Calculated properties

Formula	Space group	System	measured	Method	Result
cubic Ga4N (gallium nitride)	#215	-	-	LDA	density 6.296 g/cm³; mean distance to the nearest neighbour 1.992 Å; lattice constant a 4.259 Å; mean distance from the Ga site to its first shell of neighbours 1.992 Å
orthorhombic Y2AlN3 (yttrium aluminum nitride)	#71	-	-	PBEsol	density 5.452 g/cm³; mean distance to the nearest neighbour 2.226 Å; lattice constant a 3.240 Å; lattice constant b 4.780 Å; lattice constant c 9.708 Å; mean distance from the Y site to its 6 nearest neighbours 2.369 Å
rhombohedral HgMgO2 (mercury magnesium oxide)	#160	-	-	PBEsol	density 7.421 g/cm³; mean distance to the nearest neighbour 2.028 Å; lattice constant a 3.371 Å; lattice constant c 17.52 Å; mean distance from the Mg site to its 4 nearest neighbours 2.001 Å
orthorhombic SiO2	#46	(001) in-plane biaxial strain of -0.8%	unstrained SiO2 (hexagonal): density = 2650 kg/m³ (298 K)	PBEsol	density 1.859 g/cm³; mean distance to the nearest neighbour 1.614 Å; shortest distance from Si to its first shell of neighbours 1.607 Å; longest distance from Si to its first shell of neighbours 1.624 Å